Computed values

We ran r2SCAN meta-GGA on V₆HfP₄ (P6̄m2) and found that its density of electronic states at ε_F is 0.56 per eV per atom.
When V3Cu2N (P4132) is calculated with r2SCAN meta-GGA, the density of electronic states at ε_F is 0.83 per eV per atom.
We ran r2SCAN meta-GGA on InCu₂Y (Pmma) and found that its density of electronic states at ε_F is 0.56 per eV per atom.
When OsVTa₆ (I4/mmm) is calculated with r2SCAN meta-GGA, the density of electronic states at ε_F is 0.76 per eV per atom.
We ran r2SCAN meta-GGA on Co₂Fe (P2/m) and found that its density of electronic states at ε_F is 0.71 per eV per atom.
When Pd₅Sc₄La (P4/mmm) is calculated with r2SCAN meta-GGA, the density of electronic states at ε_F is 0.52 per eV per atom.
We ran r2SCAN meta-GGA on Ru₆UP₄ (P6̄m2) and found that its density of electronic states at ε_F is 0.63 per eV per atom.
When Mg₂Sr Laves phase is calculated with r2SCAN meta-GGA, the density of electronic states at ε_F is 0.67 per eV per atom.
We ran r2SCAN meta-GGA on AlZnTiZr (P4mm) and found that its density of electronic states at ε_F is 0.58 per eV per atom.
When AuPdCs₂Br₆ (I4/mmm) is calculated with r2SCAN+rVV10, the density of electronic states at ε_F is 0.16 per eV per atom.
We ran r2SCAN meta-GGA on Co₃SrSi₇ (R3̄c) and found that its density of electronic states at ε_F is 0.24 per eV per atom.
When Mg5In6Al (Immm) is calculated with r2SCAN meta-GGA, the density of electronic states at ε_F is 0.36 per eV per atom.